r2SCAN+rVV10 predicts that HCl-treated bixbyite In$_2$O$_3$(111) (bare before treatment, 5.1 HCl/nm² adsorbed) (1.78 nm² cell) (remark: a rebuilt layer, which a real surface needn't reach; from a provisional projection) has a mean Cl-In ICOHP for added Cl bonded to 2 In of -3.15 eV and a mean chlorine–indium bond order (ICOBI) for added chlorine bound to 2 In of 0.43.